Formula; Symmetry; Case; Method; Density of states within about 0.2 eV of the Fermi level [states/eV per atom]
Sc-Cu-Al compound Sc2CuAl3; Cm, monoclinic; same cell size and shape as Y2CuAl3; rev-vdW-DF2; 0.744